We ran DFT (r2SCAN) on a (112̄0) slab of trigonal AlInPSb in P3m1, trigonal (film 6.4 angstroms in thickness) and found that its ionization potential is 5.37 eV.
We ran hybrid DFT (HSE06) on the (101) surface of Cs2TeCl4Br2 in I4/mmm (12.2 Å film) and found that its ionization potential is 6.39 eV.
When a (110) slab of tetragonal CdMgSSe in P4/mmm, tetragonal (film 10.9 angstroms in thickness) is calculated with HISS (remark: doubtful: this k-mesh is coarse for a metal), the ionization potential is 5.68 eV.
When a two-dimensional crystal of monoclinic HSe₂Y in P2₁/m, monoclinic (2 monolayers) is calculated with r²SCAN+rVV10, the ionization potential is 6.24 eV.
When a (101̄0) slab of rhombohedral CdCl₆Rb₂Sn in R3̄, rhombohedral (film 4.4 angstroms in thickness) is calculated with TASK, the ionization potential is 6.67 eV.
When a (010) slab of monoclinic CdCu₂GeSSe₃ in Cm, monoclinic (film 16.0 angstroms in thickness) is calculated with r²SCAN+D3(BJ), the ionization potential is 5.41 eV.
When a (100) slab of monoclinic O₄VZn₂ in C2/m, monoclinic (film 15.2 angstroms in thickness) is calculated with hybrid DFT (HSE06), the ionization potential is 6.63 eV.
When the (010) surface of SrV2O6 in C2/m (3.6 Å film) is calculated with MS0, the ionization potential is 7.13 eV.
We ran DFT (PBEsol) on the (11-20) surface of Li2MgZnN2 in R3m (6.9 Å film) and found that its ionization potential is 3.23 eV.
We ran DFT (LDA) on a two-dimensional crystal of monoclinic Hf₃S₂Se₆Zr in Pm, monoclinic (1-layer) and found that its ionization potential is 5.87 eV.
We ran DFT (r2SCAN) on a (100) slab of monoclinic Bi₂Se₃ in P2₁/m, monoclinic (film 7.2 angstroms in thickness) and found that its ionization potential is 5.85 eV.
When a two-dimensional crystal of Pt₂Se₁₀Sn₂Ti is calculated with DFT (r2SCAN), the ionization potential is 5.91 eV.
We ran DFT (r2SCAN) on the (010) surface of Ag2GeSTe2 in Cmc21 (10.9 Å film) and found that its ionization potential is 5.30 eV.
When a (0001) slab of α-quartz O₂Si (film 7.3 angstroms in thickness) is calculated with HSE06@PBE, the ionization potential is 9.80 eV. When O2Si (amorphous) is measured, the ionisation energy is 9.4 eV.
When a (112̄0) slab of rhombohedral HfO₃Pb in R3̄, rhombohedral (film 11.0 angstroms in thickness) is calculated with DFT (r2SCAN), the ionization potential is 6.27 eV.
We ran TASK on a (110) slab of tetragonal Ag₂BrCl in I4̄2d, tetragonal (film 10.6 angstroms in thickness) and found that its ionization potential is 6.53 eV.
We ran DFT (PBEsol) on a two-dimensional crystal of AsP and found that its ionization potential is 5.67 eV.
We ran r²SCAN+SOC on the (001) surface of Cs2PbCl2Br2 in I4/mmm (8.9 Å film) and found that its ionization potential is 5.16 eV.
We ran DFT (PBEsol) on the (010) surface of MgCd4SeTe4 in Cm (4.5 Å film) and found that its ionization potential is 5.56 eV.
We ran DFT (r2SCAN) on a (100) slab of tetragonal KO₄Rb₂Tc in I4̄, tetragonal (film 12.7 angstroms in thickness) and found that its ionization potential is 2.89 eV.
We ran r²SCAN+D3(BJ) on a (100) slab of orthorhombic CeO₄Sr₂ in Pbam, orthorhombic (film 12.1 angstroms in thickness) and found that its ionization potential is 5.14 eV.
We ran r²SCAN+D3(BJ)-ATM on a (100) slab of orthorhombic N₂OTaY in Pnma, orthorhombic (film 8.5 angstroms in thickness) and found that its ionization potential is 5.38 eV.
When the (11-20) surface of Y2AuCuSi2 in P-6m2 (4.2 Å film) is calculated with SOGGA, the ionization potential is 4.04 eV.
When a two-dimensional crystal of orthorhombic SSeW in Pmma, orthorhombic (2 monolayers) is calculated with HSE06+D3(BJ), the ionization potential is 5.50 eV.
We ran r²SCAN+rVV10 on a sheet of NiBi2F8 and found that its ionization potential is 7.76 eV.
We ran DFT (r2SCAN) on a two-dimensional crystal of rhombohedral Ge₂O₃ in R3̄, rhombohedral (1-layer) and found that its ionization potential is 6.27 eV.
We ran DFT (PBEsol) on the (010) surface of Pb2CdS2Se in P1 (4.2 Å film) and found that its ionization potential is 5.14 eV.
When a two-dimensional crystal of SSi is calculated with DFT (PBEsol), the ionization potential is 4.99 eV.
We ran hybrid DFT (HSE06) on a (010) slab of orthorhombic GeO₈Sn₃ in Immm, orthorhombic (film 9.9 angstroms in thickness) and found that its ionization potential is 8.29 eV.
When the (010) surface of Pb2HgO2Cl2 in C2/m (3.9 Å film) is calculated with DFT (r2SCAN), the ionization potential is 6.34 eV.
When a (101) slab of tetragonal N₂OZr₂ in I4/mmm, tetragonal (film 11.3 angstroms in thickness) is calculated with HISS, the ionization potential is 5.88 eV.
When the (001) surface of RbO4I in I41/a (12.9 Å film) is calculated with MVS, the ionization potential is 8.24 eV.